- monoclinic Cd$_3$Ca$_2$Se$_4$Te (Cm, No. 8): DFT (r2SCAN) density 5.613 g/cm³, mean distance to the nearest neighbour 2.827 Å, lattice constant a 13.11 Å, lattice constant b 5.887 Å, lattice constant c 9.260 Å, β of the conventional cell 134.5 °
- cubic AlCuIrTi (F$\bar{4}$3m, No. 216): AM05 energy of formation -0.6 eV/atom
- trigonal AlGa$_2$BN$_4$ (P3m1, No. 156): DFT (PBEsol) elastic constant C13 115.9 GPa, elastic constant C33 483.4 GPa, elastic constant C44 96.21 GPa, Poisson's ratio (Hill average) 0.342, Vickers hardness (empirical estimate) 11.40 GPa, longitudinal speed of sound in a polycrystal 7.984 km/s
- tetragonal HfRb$_2$IBr$_5$ (I4mm, No. 107), shear strain of +2.25% between the [110] and [001] directions: DFT (PBEsol) mean electronic relative permittivity 3.669, long-wavelength refractive index (mean over directions) 1.915
- rhombohedral Mg$_3$RbCs$_2$H$_9$ (R$\bar{3}$m, No. 166): MACE-MPA-0 (machine-learned potential) energy of formation -0.3 eV/atom
- cubic SiN$_2$ (Pa$\bar{3}$, No. 205), +1% uniaxial deformation along [111]: DFT (PBEsol) static permittivity 11
- MgTlAsCl6 (P312): rMS-RPBEl energy of formation -1.1 eV/atom
- monoclinic LiTa$_2$ (P2$_1$/m, No. 11), at 20 GPa: DFT (PBEsol) volume 15 Å³/atom
- GaSbSeTe2 (C2/m), on the lattice of ScSbSeTe2: r²SCAN+D3(BJ) lowest optical phonon at the zone centre (negative if imaginary) 26.09 cm⁻¹
- RbTlSe (R3m): DFT (LDA) elastic Debye temperature 124.0 K
- cubic BiZnCu (F$\bar{4}$3m, No. 216): PET-OMat-S (machine-learned potential) volume 21 Å³/atom
- orthorhombic PtIr$_2$Cr$_3$Zr$_6$ (Cmmm, No. 65): DFT (PBEsol) net moment 0.2 μB/atom
- orthorhombic Rh$_2$Ti (Cmmm, No. 65), +0.5% (001) biaxial strain: DFT (r2SCAN) (remark: without LO-TO splitting) top optical phonon 273 cm-1
- rhombohedral Al$_2$In$_2$P$_3$As (R3m, No. 160), -1.5% (0001) biaxial strain: DFT (PBEsol) (remark: without LO-TO splitting) top optical phonon 437 cm-1
- monoclinic La$_3$GeSe$_2$ (C2/m, No. 12): r²SCAN+SOC density of states within about 0.4 eV of the Fermi level 0.356 states/eV per atom
- orthorhombic AgRbCsSb (Ama2, No. 40), -1.5% (001) biaxial strain: DFT (PBEsol) lowest optical phonon at the zone centre (negative if imaginary) 36.59 cm⁻¹
- trigonal AlHfZrC (P$\bar{3}$m1, No. 164): DFT (LDA) density of states within about 0.2 eV of the Fermi level 0.323 states/eV per atom
- rhombohedral Ni$_2$PdCo (R3m, No. 160): EAM (force field) shear modulus (Hill average) 53.22 GPa, Young's modulus (Hill average) 142.8 GPa, elastic constant C11 244.2 GPa, elastic constant C12 131.5 GPa, elastic constant C13 93.67 GPa, elastic constant C33 234.8 GPa
- orthorhombic Ti$_2$HfN$_2$ (Immm, No. 71), at 2.5 GPa: HISS (remark: without LO-TO splitting) top optical phonon 654 cm-1
- rhombohedral zinc carbodiimide (R$\bar{3}$m, No. 166): DFT (LDA) (remark: doubtful: it includes the strain energy of another functional's geometry) energy of formation -0.2 eV/atom
- Sc2ZrGaN (P4/mmm): r²SCAN+D3(BJ)-ATM energy of formation -1.2 eV/atom
- orthorhombic NiRuTaW (Pmmm, No. 47): optPBE-vdW volume 15 Å³/atom
- CrB-type scandium monosilicide (Cmcm, No. 63), -2% uniaxial deformation along [010]: GAM lowest optical phonon at the zone centre (negative if imaginary) 229.3 cm⁻¹
- rhombohedral Bi$_2$CaSrO$_6$ (R3, No. 146): r²SCAN+D3(BJ)-ATM energy of formation -2.1 eV/atom